Simulation summary

| Formula | Space group | System | Functional | Result |
|---|---|---|---|---|
| ordered Hf₀.₂₅Zr₀.₇₅O₂ | C222 | biaxial ε∥ = +0.75%, (001) plane | DFT (PBE) | V/N 14.6 Å³/atom |
| SnSi₄C₃Ge₂ | R3m | - | DFT (PBE) | average DOS within approximately ±0.2 eV of the Fermi level 0.125 states/eV per atom |
| TiLaNO₂ | I2₁2₁2₁ | - | DFT (PBEsol) | calculated density 6.383 g/cm^3; nearest-neighbor distance averaged over all atoms 2.069 Å; lattice parameter along the a axis 5.582 Å; lattice constant b 5.610 Å; lattice parameter c 7.735 Å; smallest separation between any titanium atom and another atom 1.927 Å |
| W3MoS4Se4 | Pm | +1.5% uniaxial strain along [010] | PET-MAD-S 1.6+D3(BJ) (machine-learned potential) | V/N 19.6 Å³/atom |